First-principles data

Task: estimate the r²SCAN+rVV10 result for P-31m InSiTe3(0001) on P4/nmm Ba2OTe(001).
Answer: work of separation per unit area 0.334 J/m², d_min (film–substrate) 3.77 angstrom and interface dipole potential 0.541 eV

Task: estimate the r²SCAN+rVV10 result for Si3Ge(110) (P-4m2) [diamond structure (100)] on Cu2ZnSnS4(001) (I-4), lattice match 3.
Answer: work of separation per unit area 2.14 J/m², d_min (film–substrate) 2.19 angstrom and interface dipole potential 0.458 eV